DFT results

At the HSE06 ΔSCF on r2SCAN geometries level, a defect pair of W at the Hf position and Y at the Hf position in m-hafnium oxide (charge +1, atom: W with 7 O at 1.86 to 2.22 Å, part of the defect) (remark: such values missed their lab check, which had only other elements) shows a W 4f XPS chemical shift vs. W on the Hf site (q = +2) of -0.28 eV.